First-principles data

Crystal, Case, Theory, Remark, Initial-state O 1s binding-energy shift (relative to its element's mean in the defect-free film) [eV], Initial-state O 1s binding-energy shift (relative to the same atom without the defect) [eV]
InGaZnO4 (amorphous), "O atom (bonded to 2 In, 1 Ga and 1 Zn; 3.70 Å from the defect) at interstitial H (charge -1; as H on metal; nearest metals Zn at 1.7 Å, Zn at 1.8 Å, In at 2.2 Å, Zn at 2.5 Å and In at 3.2 Å)", DFT-r2SCAN, "not checked against measurements; a learned potential made the glass; usually not the lowest form at this charge; without the cell's charged background, about 0.2 eV higher per unit of positive charge; with the core hole its sign may differ", -0.03, -0.23